Crystal & System & Functional & Remark & (-/+) defect level above the top of the valence band [eV] & (-/+) defect level below the bottom of the conduction band [eV] \\
\hline
kotoite-type Mg$_3$(BO$_3$)$_2$ & Sm at the Mg position, Wyckoff position 4f (0, 0.5, 0.19) & DFT-HSE06 & 4f levels left out & 5.50 & 1.76 \\